Simulation summary

compound	symmetry	functional	result
Rb2TlPuCl6	P2_1/c	r2SCAN+U	absolute value of the spin moment μS at the Pu site (SOC included) 4.55 Bohr magnetons; spin contribution to the total magnetic moment with SOC 4.85 μB per formula unit
Rb2NaYbBr6	Fm-3m	r2SCAN+rVV10	absolute value of the spin moment μS at the Yb site (SOC included) 0.75 Bohr magnetons
YbPt2B	P6_222	DFT-r2SCAN	absolute value of the spin moment μS at the Yb site (SOC included) 0.32 Bohr magnetons; spin contribution to the total magnetic moment with SOC 0.11 μB per formula unit
Tl3MoBr2Cl6	P-1	r2SCAN+U+rVV10	absolute value of the spin moment μS at the Mo site (SOC included) 2.09 Bohr magnetons
PaP2S6	P4_2/m	r2SCAN+rVV10	absolute value of the spin moment μS at the Pa site (SOC included) 0.85 Bohr magnetons; spin contribution to the total magnetic moment with SOC 0.93 μB per formula unit
Mn4NiIrAl2	P-4m2	DFT-r2SCAN	absolute value of the spin moment μS at the Ni site (SOC included) 0.39 Bohr magnetons; spin contribution to the total magnetic moment with SOC 1.45 μB per formula unit
CsPuVI6	P312	r2SCAN+U+rVV10	absolute value of the spin moment μS at the Pu site (SOC included) 4.77 Bohr magnetons; absolute value of the spin moment μS at the V site (SOC included) 2.70 Bohr magnetons; spin contribution to the total magnetic moment with SOC 7.87 μB per formula unit
Ta2CoAs	Amm2	DFT-r2SCAN	absolute value of the spin moment μS at the Co site (SOC included) 1.07 Bohr magnetons
Tl2NpSnS4	P2/m	r2SCAN+rVV10	absolute value of the spin moment μS at the Np site (SOC included) 2.83 Bohr magnetons
Ce4ReBr5	C2/m	r2SCAN+U	absolute value of the spin moment μS at the Ce site (SOC included) 1.02 Bohr magnetons; absolute value of the spin moment μS at the Re site (SOC included) 0.13 Bohr magnetons; spin contribution to the total magnetic moment with SOC 4.61 μB per formula unit
Ag2MnAuCl6	P1	r2SCAN+U+rVV10	absolute value of the spin moment μS at the Ag site (SOC included) 0.14 Bohr magnetons; absolute value of the spin moment μS at the Mn site (SOC included) 4.30 Bohr magnetons; spin contribution to the total magnetic moment with SOC 4.04 μB per formula unit
EuOsRhSi2	I-4m2	DFT-r2SCAN	absolute value of the spin moment μS at the Eu site (SOC included) 6.64 Bohr magnetons; spin contribution to the total magnetic moment with SOC 6.77 μB per formula unit